Simulation summary

r2SCAN gives Ga substituting for Sn in chalcopyrite CdSnP2 (I-42d) (1 in 10) a length of lattice vector a of 5.907 angstrom, a lattice parameter c of 11.54 angstrom, an average of the 4 shortest interatomic distances from the doping site of 2.378 angstrom and a change in cell volume per atom of -1.314 %. HSE06 predicts that MgMnAu2(1 1 0) surface (P4/mmm) (film thickness 9.1 Å) has a net spin moment of 1.16 μB/atom. HSE06 predicts that a Cr-for-Mn substitution (Cr_{Mn}) in MnBiAsO5 (P-1) (sublattice concentration 1/4) (remark: doubtful) has a computed largest energy gap near the Fermi level of 2.406 eV. LDA gives the (100) surface of Pt2CuGa (I4/mmm) (7.9 Å film) (remark: doubtful: it includes the strain energy of another functional's geometry) a surface formation energy of 2.26 J/m^2.